Computed values

According to r2SCAN+D4, HSF (P21) has a net magnetic moment μ of 0.00 μB/atom.

At the r²SCAN level, RbCoS2 (C2/c) shows a net magnetic moment μ of 0.12 μB/atom.

According to r²SCAN, orthorhombic Ba2Ag4HgAl5 (#38) has a net magnetic moment μ of 0.00 μB/atom.

According to r2SCAN+U, monoclinic Cs2CoO3 (#12) has a net magnetic moment μ of 0.00 μB/atom.

At the r²SCAN level, rhombohedral Co3VSe4 (#160) shows a net magnetic moment μ of 0.00 μB/atom.

At the r²SCAN level, orthorhombic Ba2LaTaO6 (#36) shows a net magnetic moment μ of 0.00 μB/atom.

At the r²SCAN level, tetragonal KBrF4 (#140) shows a net magnetic moment μ of 0.00 μB/atom.

According to r2SCAN+U, tetragonal NiPd2O3 (#123) has a net magnetic moment μ of 0.00 μB/atom.